| Compound | Space group | Case | Functional | Remark | Result |
|---|---|---|---|---|---|
| cubic Ba6MgPbO2 | Fm-3m, #225 | (001) plane strained biaxially by +1% | PET-MAD-S 1.6 (machine-learned potential) | - | energy relative to the unstrained cell 1.347 meV/atom; mean in-plane stress, positive in tension 0.652 GPa |
| cubic Na2O | Fd-3m, #227 | (111) plane strained biaxially by -2% | DFT-LDA | - | energy relative to the unstrained cell 2.059 meV/atom; mean in-plane stress, positive in tension -0.414 GPa |
| tetragonal MnRh2In | P4/mmm, #123 | (001) plane strained biaxially by +1% | SevenNet-0 (machine-learned potential) | - | energy relative to the unstrained cell 0.973 meV/atom; mean in-plane stress, positive in tension 1.086 GPa |
| orthorhombic ScAgHfS4 | Imma, #74 | -2% strain applied along the [010] axis | GGA-PBEsol | - | energy relative to the unstrained cell 1.755 meV/atom; uniaxial stress, positive in tension -1.308 GPa |
| rhombohedral Li6UO6 | R-3m, #166 | +3% strain applied along the [1-100] axis | MACE-MPA-0 (machine-learned potential) | - | energy relative to the unstrained cell 3.870 meV/atom; uniaxial stress, positive in tension 3.532 GPa |
| hexagonal Zn4AlGaO7 | P63/mmc, #194 | (0001) plane strained biaxially by +3% | GGA-PBEsol | - | energy relative to the unstrained cell 17.19 meV/atom; mean in-plane stress, positive in tension 8.199 GPa |
| Co7Sn | Fm-3m | +0.8% uniaxial strain along [110] | MACE-MPA-0 (machine-learned potential) | - | energy relative to the unstrained cell 0.497 meV/atom; uniaxial stress, positive in tension 1.625 GPa |
| cubic Ba2MgSeO6 | Fm-3m, #225 | (001) plane strained biaxially by +1.2% | MACE-MPA-0 (machine-learned potential) | - | energy relative to the unstrained cell 1.870 meV/atom; mean in-plane stress, positive in tension 1.853 GPa |
| Ni7Ge | P-6m2 | +1.2% biaxial strain in the (0001) plane | SevenNet-l3i5 (machine-learned potential) | - | energy relative to the unstrained cell 3.399 meV/atom; mean in-plane stress, positive in tension 3.990 GPa |
| 21H-SiC | P3m1 | +2% biaxial strain in the (0001) plane | SevenNet-0 (machine-learned potential) | - | energy relative to the unstrained cell 12.06 meV/atom; mean in-plane stress, positive in tension 8.924 GPa |
| trigonal Nb3TeI7 | P3m1, #156 | +1.6% strain applied along the [11-20] axis | r²SCAN+D3(BJ) | - | energy relative to the unstrained cell 1.872 meV/atom; uniaxial stress, positive in tension 1.208 GPa |
| orthorhombic Pb2Sn2SeS3 | Cmmm, #65 | +1% strain applied along the [001] axis | r²SCAN+rVV10+SOC | - | energy relative to the unstrained cell 0.514 meV/atom; uniaxial stress, positive in tension 0.595 GPa |
| B2 PdAl | Pm-3m | +0.8% biaxial strain in the (001) plane | PET-OMAD-S (machine-learned potential) | - | energy relative to the unstrained cell 0.846 meV/atom; mean in-plane stress, positive in tension 1.159 GPa |
| C4H8N2O2Se | P-1 | +1% biaxial strain in the (010) plane | HSE06+D3 | doubtful: the result may have an error that comes from the set-up or the analysis | energy relative to the unstrained cell -0.094 meV/atom |
| orthorhombic MgLa2Co2 | Cmmm, #65 | +1.2% strain applied along the [001] axis | SevenNet-l3i5 (machine-learned potential) | doubtful: it relaxed to a cell whose proportions differ from the given one's by over 8% | energy relative to the unstrained cell 0.436 meV/atom; uniaxial stress, positive in tension 0.489 GPa |
| RuGa2 | Fddd | +1% biaxial strain in the (001) plane, other dimensions held | MS1 | - | energy relative to the unstrained cell 4.296 meV/atom; mean in-plane stress, positive in tension 3.387 GPa |
| rhombohedral Hg2Zn2S3Te | R3m, #160 | (11-20) plane strained biaxially by +1% | GGA-PBEsol | - | energy relative to the unstrained cell 1.150 meV/atom; mean in-plane stress, positive in tension 0.903 GPa |
| In2Al3PAs4 | Imm2 | +2% biaxial strain in the (001) plane | WC | - | energy relative to the unstrained cell 5.629 meV/atom; mean in-plane stress, positive in tension 1.781 GPa |
| W2C | P-31m | +2% biaxial strain in the (11-20) plane, other dimensions held | MACE-MPA-0 (machine-learned potential) | - | energy relative to the unstrained cell 25.43 meV/atom; mean in-plane stress, positive in tension 15.21 GPa |
| CuSn2As3 | Cc | +4.5% shear strain between [100] and [010] | PET-OMAD-S (machine-learned potential) | - | energy relative to the unstrained cell 4.115 meV/atom; shear stress 1.162 GPa |
| triclinic C6H18N8O6S2 | P-1, #2 | (001) plane strained biaxially by -3.6%, remaining dimensions unchanged | r²SCAN+D3(BJ) | - | energy relative to the unstrained cell 4.235 meV/atom; mean in-plane stress, positive in tension -2.427 GPa |
| cubic Ag3AsO4 | P-43n, #218 | (001) plane strained biaxially by -2% | PET-MAD-S 1.6 (machine-learned potential) | - | energy relative to the unstrained cell 2.931 meV/atom; mean in-plane stress, positive in tension -1.677 GPa |
| triclinic Li4In2Al2Se3S5 | P1, #1 | (100) plane strained biaxially by +0.5% | GGA-PBEsol | - | energy relative to the unstrained cell 0.221 meV/atom; mean in-plane stress, positive in tension 0.402 GPa |
| sphalerite ZnTe | - | under +3.6% shear between [110] and [001] | MACE-MPA-0+D3(BJ) (machine-learned potential) | - | energy relative to the unstrained cell 3.372 meV/atom; shear stress 1.048 GPa |
| monoclinic La2YIn3S6 | C2/m, #12 | (010) plane strained biaxially by +0.75% | PET-OMat-S (machine-learned potential) | - | energy relative to the unstrained cell 0.788 meV/atom; mean in-plane stress, positive in tension 0.589 GPa |
| monoclinic Ga3Al5PAs7 | Pm, #6 | -0.8% strain applied along the [001] axis | GFN1-xTB (tight binding) | - | energy relative to the unstrained cell 0.423 meV/atom; uniaxial stress, positive in tension -0.761 GPa |
| tetragonal HfTiRh6 | P4/mmm, #123 | (001) plane strained biaxially by -2.4% | HSE | doubtful | energy relative to the unstrained cell 22.20 meV/atom |
| monoclinic Ni3Pd3InSn | Pm, #6 | (010) plane strained biaxially by -1% | MACE-MPA-0 (machine-learned potential) | - | energy relative to the unstrained cell 2.111 meV/atom; mean in-plane stress, positive in tension -2.350 GPa |
| rhombohedral Fe3Cu4 | R3, #146 | (10-10) plane strained biaxially by +1.5% | EAM (force field) | - | energy relative to the unstrained cell 3.045 meV/atom; mean in-plane stress, positive in tension 2.526 GPa |
| orthorhombic CuC2N3 | Cmcm, #63 | under +3.6% shear between [001] and [100] | PET-MAD-S 1.6+D3(BJ) (machine-learned potential) | - | energy relative to the unstrained cell 0.147 meV/atom; shear stress 0.090 GPa |
| rhombohedral AuSbO2 | R-3m, #166 | (0001) plane strained biaxially by -3%, remaining dimensions unchanged | r²SCAN | - | energy relative to the unstrained cell 22.84 meV/atom; mean in-plane stress, positive in tension -7.235 GPa |
| monoclinic TiPt2S5Se | Cm, #8 | ε = +1.5% along [100], all other strain components zero | rev-vdW-DF2 | - | energy relative to the unstrained cell 0.421 meV/atom; uniaxial stress, positive in tension 0.635 GPa |